DFT results

anti-K2NiF4-type Sr4Sb2O was studied in r2SCAN meta-GGA, where its net magnetization equals 0.00 Bohr magnetons per atom. Within r2SCAN+rVV10, NaAuSe (Pmma) is found to have a net magnetization of 0.00 Bohr magnetons per atom. Within r2SCAN meta-GGA, LuSF (P63/mmc) is found to have a net magnetization of 0.00 Bohr magnetons per atom. Within r2SCAN meta-GGA, Na3TmHg2Pb2 (R-3m) (remark: 4f moments left out) is found to have a net magnetization of 0.00 Bohr magnetons per atom.